We ran HSE06+D3(BJ) on monoclinic C12H8AgN5O3 [C2, no. 5] and found that its theoretical band gap is 3.2 eV.

We ran r2SCAN+D3(BJ) on trigonal LuCuHgAs2 [P3m1, no. 156] (remark: doubtful: it includes the strain energy of another functional's geometry) and found that its formation energy is -0.6 eV/atom.

We ran rev-vdW-DF2 on trigonal VPt2S2Se4 [P-3m1, no. 164] (spins ferromagnetic) and found that its volume is 20 Å³/atom.

When KRb5Cu2Br4 [C2/m] is calculated with DFT-PBEsol, the elastic Debye temperature is 133.2 K.

When orthorhombic Ba2BiTaO6 [Pmm2, no. 25] (-2% uniaxial strain along [010]) is calculated with rSCAN (remark: doubtful), the mean electron effective mass is 1.13 m_e.

We ran DFT-PBEsol on monoclinic Zn2Si2As3Sb [C2, no. 5] and found that its volume is 23 Å³/atom.

We ran DFT-r2SCAN on tetragonal WRu2Zn [P4/mmm, no. 123] and found that its volume is 14 Å³/atom.

We ran DFT-r2SCAN on orthorhombic WMn2AlB4 [Pmmm, no. 47] (on the lattice of CrMn2AlB4) and found that its mean distance to the nearest neighbour is 1.927 Å and its mean distance from the W site to its 12 nearest neighbours is 2.279 Å.